| formula | symmetry | case | functional | remark | result |
|---|---|---|---|---|---|
| CsKCa2Sb2 | P4mm | - | HSE06 | doubtful | hole eff. mass (directional harmonic avg.) 2.613 mₑ |
| Cd3Hg2S4Se | I-4m2, #119 | - | r2SCAN | - | hole eff. mass (directional harmonic avg.) 0.214 mₑ |
| InAl3As3Sb | P3m1 | - | r²SCAN+rVV10+SOC | - | hole eff. mass (directional harmonic avg.) 0.222 mₑ |
| KLi2LuSb2 (potassium lithium lutetium antimonide) | C2/m, #12 | - | MS1 | - | hole eff. mass (directional harmonic avg.) 0.401 mₑ |
| In3Al2Ga2P2As5 | Cm, #8 | - | r2SCAN | - | hole eff. mass (directional harmonic avg.) 0.184 mₑ; Voigt–Reuss–Hill shear modulus 39.41 GPa; polycrystalline Young's modulus (Hill) 99.43 GPa; enthalpy of mixing ΔH_mix from the Cm end members In3Al4P2As5 and In3Ga4P2As5 -0.230 meV atom⁻¹; Poisson's ratio ν_H in the Hill approximation 0.261; Vickers hardness (empirical model) 5.951 GPa |
| Ga3Al3SbP2As3 | Cm, #8 | - | vdW-DF2 | - | hole eff. mass (directional harmonic avg.) 0.117 mₑ; enthalpy of mixing ΔH_mix from the R3m end members GaAlPAs and GaAlSbAs 4.824 meV atom⁻¹ |
| GaVO4 (gallium vanadium oxide) | C2/m, #12 | - | PBEsol | - | hole eff. mass (directional harmonic avg.) 2.182 mₑ; Voigt–Reuss–Hill shear modulus 61.30 GPa; polycrystalline Young's modulus (Hill) 163.0 GPa; Poisson's ratio ν_H in the Hill approximation 0.329; longitudinal sound speed in the polycrystalline material 7.301 km/s |
| Ge2Sn2Se3Te | Amm2, #38 | - | r2SCAN | - | hole eff. mass (directional harmonic avg.) 0.145 mₑ |
| LiBaBiI6 (lithium barium bismuth iodide) | P312, #149 | - | PBEsol | doubtful | hole eff. mass (directional harmonic avg.) 1.893 mₑ |
| Hf2FePdSb2 (hafnium iron palladium antimonide) | I-42d, #122 | - | r²SCAN+rVV10 | doubtful | hole eff. mass (directional harmonic avg.) 1.310 mₑ |
| Sr2CaGa2P4 (strontium calcium gallium phosphide) | P1, #1 | - | SCAN+rVV10 | - | hole eff. mass (directional harmonic avg.) 0.340 mₑ |
| Ga4SiGeTe2 | I-4, #82 | - | GLLB-SC | - | hole eff. mass (directional harmonic avg.) 0.136 mₑ |
| AlAsSiS | P3m1, #156 | free-standing 2D crystal, number of layers: 3 | r²SCAN+D4+SOC | - | hole eff. mass (directional harmonic avg.) 0.182 mₑ |
| Li3VO4 | P2/c | - | HSE06 | - | hole eff. mass (directional harmonic avg.) 1.362 mₑ |
| InAl3As2Sb2 | P3m1, #156 | - | HSE03 | doubtful: the gap is so narrow that the bands may be inverted | hole eff. mass (directional harmonic avg.) 0.193 mₑ |
| Pb4SSe3 | P2_1/m, #11 | - | TASK | doubtful | hole eff. mass (directional harmonic avg.) 0.173 mₑ |